Task: estimate the r²SCAN result for orthorhombic NbTaTi<sub>2</sub> (Cmcm) (remark: metallic, and in good metals electrons carry most of the heat).
Answer: bulk over shear modulus 4.25, longitudinal sound speed 4.69 km/s, transverse sound speed 1.99 km/s, mean sound speed 2.25 km/s, Debye temperature 256 K and minimum lattice thermal conductivity 0.71 W/(m K)

Q: What does r²SCAN give for cubic B<sub>6</sub>Ni<sub>20</sub>V<sub>3</sub> (Fm-3m) (remark: metallic, and in good metals electrons carry most of the heat)?
A: The bulk over shear modulus is 2.39, the longitudinal sound speed is 6.94 km/s, the transverse sound speed is 3.59 km/s, the mean sound speed is 4.02 km/s, the Debye temperature is 564 K and the minimum lattice thermal conductivity is 1.7 W/(m K).

Task: estimate the r2SCAN+rVV10 result for monoclinic BaIn<sub>2</sub>Sb<sub>4</sub>Sr<sub>2</sub> (C2/m) (remark: metallic, and in good metals electrons carry most of the heat).
Answer: bulk over shear modulus 1.98, longitudinal sound speed 3.28 km/s, transverse sound speed 1.80 km/s, mean sound speed 2.01 km/s, Debye temperature 184 K and minimum lattice thermal conductivity 0.36 W/(m K)

Task: estimate the r²SCAN result for tetragonal Mg<sub>7</sub>Zr (I4/mmm) (remark: metallic, and in good metals electrons carry most of the heat).
Answer: bulk over shear modulus 1.48, longitudinal sound speed 6.02 km/s, transverse sound speed 3.59 km/s, mean sound speed 3.97 km/s, Debye temperature 420 K and minimum lattice thermal conductivity 0.93 W/(m K)

Q: What does r2SCAN+rVV10 give for monoclinic BaMnSe<sub>3</sub> (C2/c)?
A: The bulk over shear modulus is 4.43, the longitudinal sound speed is 3.18 km/s, the transverse sound speed is 1.32 km/s, the mean sound speed is 1.50 km/s, the Debye temperature is 152 K and the minimum lattice thermal conductivity is 0.38 W/(m K).

Q: What does r2SCAN+rVV10 give for orthorhombic La<sub>4</sub>Te<sub>3</sub>Zn (Cmmm) (remark: metallic, and in good metals electrons carry most of the heat)?
A: The bulk over shear modulus is 2.07, the longitudinal sound speed is 3.81 km/s, the transverse sound speed is 2.06 km/s, the mean sound speed is 2.30 km/s, the Debye temperature is 214 K and the minimum lattice thermal conductivity is 0.43 W/(m K).

Task: estimate the r²SCAN result for tetragonal O<sub>7</sub>Sn<sub>2</sub>Sr<sub>3</sub> (I4/mmm).
Answer: bulk over shear modulus 1.71, longitudinal sound speed 6.47 km/s, transverse sound speed 3.71 km/s, mean sound speed 4.12 km/s, Debye temperature 506 K and minimum lattice thermal conductivity 1.3 W/(m K)

Q: What does r²SCAN give for η-carbide CNi<sub>2</sub>W<sub>4</sub> (remark: metallic, and in good metals electrons carry most of the heat)?
A: The bulk over shear modulus is 2.13, the longitudinal sound speed is 5.76 km/s, the transverse sound speed is 3.09 km/s, the mean sound speed is 3.45 km/s, the Debye temperature is 441 K and the minimum lattice thermal conductivity is 1.2 W/(m K).

Task: estimate the r²SCAN result for tetragonal Au<sub>6</sub>CrMg (P4/mmm) (remark: metallic, and in good metals electrons carry most of the heat).
Answer: bulk over shear modulus 5.00, longitudinal sound speed 3.32 km/s, transverse sound speed 1.32 km/s, mean sound speed 1.50 km/s, Debye temperature 172 K and minimum lattice thermal conductivity 0.50 W/(m K)

Q: What does r²SCAN give for MgAg4As2 (R-3m) (remark: metallic, and in good metals electrons carry most of the heat)?
A: The bulk over shear modulus is 12.8, the longitudinal sound speed is 3.30 km/s, the transverse sound speed is 0.88 km/s, the mean sound speed is 1.00 km/s, the Debye temperature is 113 K and the minimum lattice thermal conductivity is 0.40 W/(m K).

Q: What does r²SCAN give for monoclinic Ag<sub>2</sub>Ba<sub>2</sub>Mg (C2/m) (remark: metallic, and in good metals electrons carry most of the heat)?
A: The bulk over shear modulus is 2.42, the longitudinal sound speed is 2.69 km/s, the transverse sound speed is 1.39 km/s, the mean sound speed is 1.56 km/s, the Debye temperature is 144 K and the minimum lattice thermal conductivity is 0.29 W/(m K).

Task: estimate the r²SCAN result for tetragonal Cu<sub>2</sub>O<sub>4</sub>Zn (I4<sub>1</sub>/a).
Answer: bulk over shear modulus 2.59, longitudinal sound speed 5.92 km/s, transverse sound speed 2.99 km/s, mean sound speed 3.35 km/s, Debye temperature 469 K and minimum lattice thermal conductivity 1.5 W/(m K)

Q: What does r2SCAN+rVV10 give for monoclinic AlCs<sub>6</sub>Sb<sub>3</sub> (P2<sub>1</sub>/m)?
A: The bulk over shear modulus is 1.66, the longitudinal sound speed is 2.46 km/s, the transverse sound speed is 1.42 km/s, the mean sound speed is 1.58 km/s, the Debye temperature is 134 K and the minimum lattice thermal conductivity is 0.24 W/(m K).

Task: estimate the r²SCAN result for L12 Co<sub>3</sub>Pt (remark: metallic, and in good metals electrons carry most of the heat).
Answer: bulk over shear modulus 2.07, longitudinal sound speed 5.20 km/s, transverse sound speed 2.82 km/s, mean sound speed 3.15 km/s, Debye temperature 407 K and minimum lattice thermal conductivity 1.1 W/(m K)

Q: What does r²SCAN give for orthorhombic Al<sub>4</sub>MgZn (Cmc2<sub>1</sub>) (remark: metallic, and in good metals electrons carry most of the heat)?
A: The bulk over shear modulus is 2.59, the longitudinal sound speed is 5.96 km/s, the transverse sound speed is 3.01 km/s, the mean sound speed is 3.37 km/s, the Debye temperature is 394 K and the minimum lattice thermal conductivity is 1.0 W/(m K).

Q: What does r²SCAN give for tetragonal CuOSY (P4/nmm)?
A: The bulk over shear modulus is 2.34, the longitudinal sound speed is 5.33 km/s, the transverse sound speed is 2.78 km/s, the mean sound speed is 3.11 km/s, the Debye temperature is 375 K and the minimum lattice thermal conductivity is 0.99 W/(m K).

Task: estimate the r2SCAN+rVV10 result for C20H20N6O8Zn (P-1).
Answer: bulk over shear modulus 2.67, longitudinal sound speed 4.92 km/s, transverse sound speed 2.46 km/s, mean sound speed 2.76 km/s, Debye temperature 400 K and minimum lattice thermal conductivity 1.3 W/(m K)

Task: estimate the r²SCAN result for cubic InS<sub>8</sub>Zr<sub>4</sub> (F-43m) (remark: metallic, and in good metals electrons carry most of the heat).
Answer: bulk over shear modulus 2.19, longitudinal sound speed 4.47 km/s, transverse sound speed 2.38 km/s, mean sound speed 2.66 km/s, Debye temperature 278 K and minimum lattice thermal conductivity 0.63 W/(m K)

Q: What does r²SCAN give for Y2Co2SnSiC (Cm) (remark: metallic, and in good metals electrons carry most of the heat)?
A: The bulk over shear modulus is 1.77, the longitudinal sound speed is 5.53 km/s, the transverse sound speed is 3.14 km/s, the mean sound speed is 3.49 km/s, the Debye temperature is 405 K and the minimum lattice thermal conductivity is 1.0 W/(m K).

Task: estimate the r²SCAN result for Sc3Mn2RhSi3 (Amm2) (remark: metallic, and in good metals electrons carry most of the heat).
Answer: bulk over shear modulus 1.43, longitudinal sound speed 6.66 km/s, transverse sound speed 4.00 km/s, mean sound speed 4.43 km/s, Debye temperature 520 K and minimum lattice thermal conductivity 1.3 W/(m K)

Q: What does r2SCAN+U give for Rb2CeMnO4 (P2/m)?
A: The bulk over shear modulus is 2.26, the longitudinal sound speed is 4.91 km/s, the transverse sound speed is 2.59 km/s, the mean sound speed is 2.90 km/s, the Debye temperature is 338 K and the minimum lattice thermal conductivity is 0.86 W/(m K).

Q: What does r²SCAN give for tetragonal CaCu<sub>2</sub>Sc (P4/mmm) (remark: metallic, and in good metals electrons carry most of the heat)?
A: The bulk over shear modulus is 2.18, the longitudinal sound speed is 4.58 km/s, the transverse sound speed is 2.44 km/s, the mean sound speed is 2.73 km/s, the Debye temperature is 302 K and the minimum lattice thermal conductivity is 0.73 W/(m K).

Q: What does r²SCAN give for rhombohedral Ba<sub>6</sub>IrPt (R-3) (remark: metallic, and in good metals electrons carry most of the heat)?
A: The bulk over shear modulus is 1.77, the longitudinal sound speed is 2.25 km/s, the transverse sound speed is 1.28 km/s, the mean sound speed is 1.42 km/s, the Debye temperature is 116 K and the minimum lattice thermal conductivity is 0.20 W/(m K).

Task: estimate the r²SCAN result for cubic GaPdRuSc (F-43m) (remark: metallic, and in good metals electrons carry most of the heat).
Answer: bulk over shear modulus 2.22, longitudinal sound speed 5.52 km/s, transverse sound speed 2.93 km/s, mean sound speed 3.27 km/s, Debye temperature 394 K and minimum lattice thermal conductivity 1.0 W/(m K)

Q: What does r2SCAN+rVV10 give for monoclinic BaCsS<sub>4</sub>Ta (P2<sub>1</sub>/m)?
A: The bulk over shear modulus is 2.20, the longitudinal sound speed is 2.24 km/s, the transverse sound speed is 1.19 km/s, the mean sound speed is 1.33 km/s, the Debye temperature is 124 K and the minimum lattice thermal conductivity is 0.25 W/(m K).

Q: What does r²SCAN give for orthorhombic CaCuGa<sub>4</sub> (Cmcm) (remark: metallic, and in good metals electrons carry most of the heat)?
A: The bulk over shear modulus is 1.73, the longitudinal sound speed is 4.52 km/s, the transverse sound speed is 2.58 km/s, the mean sound speed is 2.87 km/s, the Debye temperature is 328 K and the minimum lattice thermal conductivity is 0.79 W/(m K).

Task: estimate the r²SCAN result for Ti2Cu2Zn (Cmmm) (remark: metallic, and in good metals electrons carry most of the heat).
Answer: bulk over shear modulus 2.43, longitudinal sound speed 5.45 km/s, transverse sound speed 2.81 km/s, mean sound speed 3.15 km/s, Debye temperature 391 K and minimum lattice thermal conductivity 1.1 W/(m K)

Q: What does r²SCAN give for hexagonal BBaPt<sub>4</sub> (P6/mmm) (remark: metallic, and in good metals electrons carry most of the heat)?
A: The bulk over shear modulus is 3.38, the longitudinal sound speed is 3.90 km/s, the transverse sound speed is 1.80 km/s, the mean sound speed is 2.02 km/s, the Debye temperature is 233 K and the minimum lattice thermal conductivity is 0.62 W/(m K).

Task: estimate the r2SCAN+rVV10 result for Rb5SiAs3 (Pnma).
Answer: bulk over shear modulus 1.94, longitudinal sound speed 2.96 km/s, transverse sound speed 1.64 km/s, mean sound speed 1.82 km/s, Debye temperature 168 K and minimum lattice thermal conductivity 0.33 W/(m K)

Q: What does r2SCAN+U give for BaMn3(PO4)3 (Imma)?
A: The bulk over shear modulus is 2.29, the longitudinal sound speed is 6.43 km/s, the transverse sound speed is 3.37 km/s, the mean sound speed is 3.77 km/s, the Debye temperature is 479 K and the minimum lattice thermal conductivity is 1.3 W/(m K).

Q: What does r2SCAN+U give for orthorhombic CoMg<sub>2</sub>O<sub>8</sub>V<sub>2</sub> (Cmce)?
A: The bulk over shear modulus is 1.85, the longitudinal sound speed is 7.39 km/s, the transverse sound speed is 4.15 km/s, the mean sound speed is 4.62 km/s, the Debye temperature is 618 K and the minimum lattice thermal conductivity is 1.8 W/(m K).

Task: estimate the r²SCAN result for tetragonal Mg<sub>4</sub>Rh<sub>5</sub>Zn (P4/mmm) (remark: metallic, and in good metals electrons carry most of the heat).
Answer: bulk over shear modulus 1.98, longitudinal sound speed 5.44 km/s, transverse sound speed 2.99 km/s, mean sound speed 3.33 km/s, Debye temperature 407 K and minimum lattice thermal conductivity 1.1 W/(m K)